Sr2AuSb in Fm-3m, (110) surface, 8.2 Å film; HSE06; average nearest-neighbor distance ⟨dNN⟩ 3.329 Å; slab thickness d between the centres of the outermost atoms 5.668 Å; shortest nearest-neighbor distance 3.271 Å